First-principles data

aqueous species Ga(C₃H₄N₂)(OH)(H₂O)₄²⁺, octahedral, singlet, ligand bound by 1 ring N, protonated at ring N; ligand, in any protonation state: imidazole by B3LYP-D4/C-PCM with 12 explicit outer waters => mean bond length from Ga to the ligand's ring N 2.024 Å, mean bond length from Ga to hydroxide 1.922 Å, mean bond length from Ga to water 2.038 Å, number of hydrogen bonds donated to the outer waters 10, number of hydrogen bonds accepted from the outer waters 2